DFT results

- bare amorphous HfO2, reaction Hf(CF3COO)* + CF3COOH(g) → Hf(CF3COO)2* + H* (on O) at a top Hf atom (originally bonded to 5 O), 1.19 nm² cell: ωB97M-V//r²SCAN+rVV10 (remark: not checked against measurements; a state may be metastable; one patch of a glass that a learned potential made) reaction energy of the ligand's uptake -2.22 eV
- layered hexagonal (held flat) AlN with Ca on 8.33% of the cation sites and Hf on 8.33% of the cation sites, clamped to the wurtzite phase's (0001) plane at 0% biaxial strain, one quasi-random Al40Ca4Hf4N48 cell: r²SCAN+rVV10 cell volume divided by the number of cation sites 20.17 Å3, axial ratio 1.418, mean in-plane stress (tensile positive) -27.7 GPa
- 4H-SiC (P63mc) with V on 2.78% of the C sites (1.3×10²¹ cm⁻³), periodic array of neutral dopants, site beside 4 Si (hexagonal), at the undoped r2SCAN lattice, site symmetry m: DFT (r2SCAN) (remark: not checked against measurements; another form is close in energy, and other methods may prefer it) average V nearest-neighbor distance 2.325 Å, minimum nearest-neighbour distance of V 2.130 Å, maximum V–ligand bond length 2.776 Å, V off-centering distance 1.21 Å, total magnetic moment per dopant 1 μB, mean bond distance between the atom to be replaced and its first neighbours in the perfect host crystal 1.886 Å
- loss of one Br atom from adsorbed SiBr₃ to the surface, forming SiBr₂* and Br*, on Si-terminated Mo₅Si₃(110): harmonic transition-state theory on rev-vdW-DF2 (remark: this method missed its lab check on barriers; further bonds break past the saddle) log10 of the forward rate constant in s⁻¹ at 200 °C 11.3, log10 of the forward rate constant in s⁻¹ at 300 °C 11.5, log10 of the forward rate constant in s⁻¹ at 400 °C 11.7, log10 of the site-normalized backward rate constant in s⁻¹ at unit coverages, 300 °C 2.8
- indium zinc oxide (amorphous, 2 In per 1 Zn), O atom (bonded to 1 In and 2 Zn; 2.97 Å from the defect) at interstitial H (charge -1; as H on metal; nearest metals In at 1.8 Å, In at 1.9 Å, Zn at 2.9 Å, In at 3.0 Å and In at 3.2 Å): DFT (r2SCAN) (remark: not checked against measurements; a learned potential made the glass; usually not the lowest form at this charge; without the cell's charged background, about 0.2 eV higher per unit of positive charge; with the core hole its sign may differ) initial-state ΔBE(O 1s) vs. the O mean in the defect-free film -0.27 eV, initial-state O 1s core-level binding energy shift relative to the same atom in the defect-free structure 0.03 eV
- a-InGaZnO (In:Ga:Zn = 1:4:1), H atom (neighbours Zn at 1.67 Å (which has 3 O), Zn at 1.71 Å (3 O); nearest O at 2.62 and 2.64 Å) at an O vacancy holding two H (charge +2; as one H on metal and a hydroxyl; the missing O was bonded to 1 In, 1 Ga and 2 Zn; nearest metals Zn at 1.9 Å, Zn at 2.0 Å, Ga at 2.2 Å, In at 2.4 Å and Ga at 3.5 Å): DFT (r2SCAN) (remark: such values missed their lab check, which had only other elements; a learned potential made the glass; the structure isn't a minimum in HSE06) nuclear quadrupole coupling constant C_Q of ²H -0.041 MHz, electric field gradient asymmetry parameter 0.66
- dangling bond on a silicon atom with two Si and one O nearest neighbors, in the vicinity of the SiO₂/Si(001) interface, 1.2 Å into the Si from interface 1, total charge +1, reaction: Si-H + H in a bond of the channel → bare Si + H2: HISS (remark: one path at one site in one model; the reactants have a lower arrangement; the same calculation in HSE06 missed its lab check) activation barrier in the forward direction 1.31 eV, energy difference between final and initial states, E_f − E_i 0.48 eV
- SiCl4 adsorbed on Si-terminated IrSi(011) (axes b < a < c) precovered with 5.1 F per nm², 1.57 nm² cell: rev-vdW-DF2 q_ads (Bader) 0.07 e, work function shift upon adsorption -0.35 eV, harmonic ν_max of the adsorbate 603 1/cm
- a-InGaZnO (In:Ga:Zn = 2:1:3), O atom (bonded to 2 In and 2 Zn; 2.47 Å from the defect) at interstitial H (charge -1; as H on metal; nearest metals Ga at 1.6 Å, Zn at 1.9 Å, Zn at 3.1 Å, In at 3.2 Å and In at 3.3 Å): HSE06 on r²SCAN geometries (remark: such values missed their lab check; a learned potential made the glass; usually not the lowest form at this charge; includes a lasting rearrangement of the glass) C_Q (e²qQ/h) of ¹⁷O 2.34 MHz
- bare InP(110), gain peak (mostly the C-H stretch of CH3 bonded to N) in the infrared difference spectrum (after less before, reacting groups only, field normal to the surface, 20 cm-1 line width) of the step SiMe3(NMe2) → SiMe3* + NMe2*, 1.5 nm² cell: r²SCAN+rVV10 (remark: not checked against measurements; the product may have lower forms) infrared intensity per cell of a single line as high as the gain peak 17 km/mol
- an NbOI2-type monolayer of TaOFCl (F above, Cl below), in a form with no polar shift, on its own relaxed lattice: DFT (r2SCAN) (remark: not checked against measurements; it has no polar well) total energy minus that of the polar form -0.03 meV per 8-atom cell
- 0.5 ML O(3-fold hollow)/W(110)-(2×1), surface W atom (bonded to O and 10 W, and to C of the adsorbate; 1.1 Å below the adsorbate-free surface's top heavy atom) beside the adsorbed product of the step ZnEt2 → ZnEt* + Et*, coverage 0.88 per nm²: r²SCAN on r²SCAN+rVV10 geometries (remark: the product may have lower forms) ground-state Bader charge of W 0.63 e, Bader charge on core-ionised W, counting the hole's positive charge 0.07 e